Computed values

trigonal AlGa₃P₂Sb₂ in #156 by SevenNet-0 (machine-learned potential) => compression modulus 51 GPa
trigonal Zn₅HgSe₂Te₄ in #156 by DFT (r2SCAN) => length of lattice vector a 4.270 Å, c-axis lattice parameter 21.07 Å, crystallographic density D_x 5.968 g/cm3, average nearest-neighbour interatomic distance 2.570 Å
trigonal Mg₂CaS₃ in #164 by DFT (PBEsol) => θ_D from elastic constants 517.1 K
tetragonal CuLa₂O₂ in #139 by hybrid DFT (HSE06) => C33 94.02 GPa, C44 4.39 GPa, Poisson's ratio (Voigt–Reuss–Hill average) 0.353